Calculated properties

We ran DFT (LDA) on polar orthorhombic HfO2 (space group 29) with cation-site Dy at 6.25% and compensating O vacancies on 1.56% of the O sublattice (fully relaxed, one Hf30Dy2O63 SQS, uniform switching through the tetragonal P4_2/nmc structure) (remark: the same calculation in r2SCAN+rVV10 missed its lab check; the tetragonal structure is distorted; real films switch at far lower fields) and found that its forward-switching intrinsic Ec, from the steepest gradient of the energy–polarization path is 16.7 MV/cm and its intrinsic Ec from the steepest slope of the path (backward) is 12.0 MV/cm.
We ran LAK on r2SCAN geometries on a Ga atom (bonded to 4 O; 1.96 Å from the defect) at an O vacancy (charge +2; the missing O was bonded to 2 In, 1 Ga and 1 Zn; nearest metals Ga at 2.0 Å, Zn at 2.0 Å, In at 2.2 Å, In at 2.7 Å and In at 2.8 Å) in InGaZnO4 in a low-density amorphous state at 5.53 g/cm³ (remark: such values missed their lab check; a learned potential made the glass) and found that its NQCC C_Q for Ga-71 is 5.5 MHz.
We ran ωB97M-V//ωB97X-D3(BJ) on the gas-phase dissociative ionization e⁻ + Ir(C5Me5)(CO) → Ir(CO) + C5Me5⁺ + 2 e⁻ (remark: not checked against measurements; a ground state's spin is unsure) and found that its thermochemical onset at 0 K is 10.11 eV.
When gas-phase elimination of an atomic oxygen anion from Si(O)HBr⁻ to leave SiHBr is calculated with ωB97M-V//ωB97X-D3(BJ) (remark: not checked against measurements), the dissociation energy at 0 K is 5.79 eV.